LDA predicts that SnFeSr2O6 (P4/mmm) (remark: doubtful) has a density of states within about 0.2 eV of the Fermi level of 0.125 states/eV per atom and a spin polarisation near the Fermi level of -21.63 %. LDA gives NbTaN (P4/nmm) a density of states within about 0.2 eV of the Fermi level of 0.543 states/eV per atom. Measurements on unstrained MnSi (cubic B20, P213) find an ordered moment of 0.4 μB (for Mn, helimagnetic ordered state). vdW-DF-cx gives B20 manganese silicide (biaxially strained by -1.5% in the (001) plane) a density of states within about 0.2 eV of the Fermi level of 0.696 states/eV per atom, a spin polarisation near the Fermi level of -39.42 % and a largest spin moment on one atom of 0.956 μB. AM05 gives fluorite-type nickel disilicide a density of states within about 0.2 eV of the Fermi level of 0.297 states/eV per atom and a mean Fermi velocity of 6.552 10⁵ m/s. r²SCAN gives Ga2La (P6/mmm) a density of states within about 0.2 eV of the Fermi level of 0.460 states/eV per atom and a mean Fermi velocity of 5.218 10⁵ m/s. PBEsol gives CuRu (R-3m) a density of states within about 0.2 eV of the Fermi level of 1.106 states/eV per atom, a mean Fermi velocity of 4.038 10⁵ m/s and an energy relative to the Cmmm structure of -114.5 meV/atom. PBE+rVV10L predicts that Cu2Sc (I4/mmm) (biaxially strained by -1.6% in the (001) plane) has a density of states within about 0.2 eV of the Fermi level of 0.407 states/eV per atom, a mean Fermi velocity of 4.851 10⁵ m/s, an energy relative to the unstrained cell of 3.803 meV/atom and a mean in-plane stress, positive in tension of -2.498 GPa. AM05 gives CaCu5-type Cu5Sr (biaxially strained by +4.5% in the (0001) plane, cell otherwise fixed) a density of states within about 0.2 eV of the Fermi level of 0.442 states/eV per atom, an energy relative to the unstrained cell of 32.61 meV/atom and a mean in-plane stress, positive in tension of 7.021 GPa. r²SCAN predicts that MoTiN (Cmmm) has a density of states within about 0.2 eV of the Fermi level of 0.739 states/eV per atom. PBE gives ZnFe2LiAs2 (P4mm) a density of states within about 0.2 eV of the Fermi level of 0.543 states/eV per atom, a shear modulus (Hill average) of 51.20 GPa, a Young's modulus (Hill average) of 130.5 GPa, an elastic constant C11 of 179.7 GPa, an elastic constant C12 of 52.20 GPa and an elastic constant C13 of 56.24 GPa. PBE gives Pb2Au4P3Sb (Cm) (+2% axial strain in the [100] direction) a density of states within about 0.2 eV of the Fermi level of 0.334 states/eV per atom. PBEsol gives CuPt-ordered Ga2AsSb (pressurized to 4.5 GPa) a density of states within about 0.2 eV of the Fermi level of 0.019 states/eV per atom. PBE gives Ti2ZrMoSi4 (Pmmm) a density of states within about 0.2 eV of the Fermi level of 0.507 states/eV per atom. PBEsol predicts that Fe3Mn (Pmm2) (biaxially strained by -1.6% in the (010) plane) has a density of states within about 0.2 eV of the Fermi level of 1.095 states/eV per atom, a mean Fermi velocity of 3.161 10⁵ m/s, an energy relative to the unstrained cell of 11.88 meV/atom and a mean in-plane stress, positive in tension of -12.52 GPa. PBEsol+SOC predicts that WTa3C4 (C2/m) has a density of states within about 0.2 eV of the Fermi level of 0.329 states/eV per atom. LDA predicts that CrMoS6 (P4/mmm) (at 4 GPa) (remark: doubtful) has a density of states within about 0.2 eV of the Fermi level of 0.964 states/eV per atom.